When the reaction Rh(hfac)(CO)2* → Rh(hfac)(CO)* + CO* on Rh(211) precovered with 5.6 CO per nm² (1.78 nm² cell, hfac: hexafluoroacetylacetonate) is calculated with harmonic transition-state theory on optB88-vdW//rev-vdW-DF2 (remark: the same calculation in rev-vdW-DF2 missed its lab check on clean surfaces' barriers; may be too fast, as any rise to the separated fragments isn't counted), the log10 of the forward rate constant in s⁻¹ (200 °C) is 9.6, the log10 of the forward rate constant in s⁻¹ (300 °C) is 10.2, the log10 of the forward rate constant in s⁻¹ (400 °C) is 10.6 and the log10 of the reaction probability per collision from the gas (300 °C, if the layer doesn't block it) is 0.0.